DFT results

1. cubic perovskite lead titanate, starting from the Pm-3m structure: SCAN theoretical minimum vertical band gap 2.029 eV
2. In4AsP3 (P-43m, No. 215): DFT (r2SCAN) theoretical minimum vertical band gap 0.780 eV
3. RbKS3 (Cmc21, No. 36), uniaxial [001] strain of -3%: GLLB-SC theoretical minimum vertical band gap 2.927 eV
4. Sn2GeSe6, sheet, +3% biaxial strain in its plane: DFT (PBE) theoretical minimum vertical band gap 0.865 eV